crystal & symmetry & system & method & remark & result \\
\hline
m-HfO2 & - & Nb-Sc pair (Nb_Hf–Sc_Hf), in its lowest form at each charge & HSE06 & the supercell may bias an open shell's anisotropy; not checked against measurements & slope of the formation energy with tensile biaxial strain in the (001) plane (charge -1, Fermi level at the valence band top) 2 meV/%; slope of the formation energy with tensile strain under uniaxial stress along [100] (charge -1, Fermi level at the valence band top) -30 meV/% \\
monoclinic Ga2O3 & - & Hf-Mg pair (Hf_Ga–Mg_Ga), in its lowest form at each charge & DD-r2SCAN & the supercell may bias an open shell's anisotropy; not checked against measurements & slope of the formation energy with tensile biaxial strain in the (001) plane (charge +1, Fermi level at the valence band top) -191 meV/%; slope of the formation energy with tensile strain under uniaxial stress along [100] (charge +1, Fermi level at the valence band top) -44 meV/% \\
HfZrO4 & Pc, No. 7 & Ga-Ta pair (Ga_Hf–Ta_Hf), an ordered alloy, in its lowest form at each charge & r2SCAN & the supercell may bias an open shell's anisotropy; not checked against measurements & slope of the formation energy with tensile biaxial strain in the (001) plane (charge -1, Fermi level at the valence band top) 30 meV/%; slope of the formation energy with tensile strain under uniaxial stress along [100] (charge -1, Fermi level at the valence band top) 11 meV/% \\